compound & system & theory & net charge of the adsorbed species by Bader analysis [e] & adsorbate-induced work function change [eV] & highest adsorbate normal-mode frequency (harmonic approximation) [cm^-1] \\
\hline
Ru(EtCp)(dmpd) adsorbed on Ru(0001) precovered with 0.6 dmpd per nm² & 1.59 nm² cell, dmpd: 2,4-dimethylpentadienyl & rev-vdW-DF2 & 0.04 & -1.02 & 3146 \\